The band of the O-H stretch of weakly hydrogen-bonded OH bonded to Si (the lower in wavenumber of 2 such; one mode per cell) at the reacting site before the step Hf-O-H* + HfCl4 → Hf-O-HfCl3* + HCl (earlier: HfCl4 binds at O-H and loses Cl as HCl, then H2O replaces the grafted group's Cl with OH, releasing HCl (three times)) on OH-terminated α-cristobalite SiO2(101) with 4.9 single Si-OH groups per nm² (lateral cell size 1.6 nm²) was studied in GGA-PBEsol (remark: such values missed their lab check in r2SCAN+rVV10), where its harmonic frequency ω equals 3479 cm-1.

The band of the antisymmetric Hf-Cl stretch of Cl bonded to Hf (2 modes per cell) at the reacting site after the step Si-H* + HfCl4 → Si-HfCl3* + HCl on (110) face of silicon with one hydrogen atom chemisorbed on each outermost atom (lateral cell size 1.3 nm²) was studied in GGA-PBEsol (remark: the product may have lower forms), where its intensity-weighted band center in the harmonic approximation equals 391 cm-1.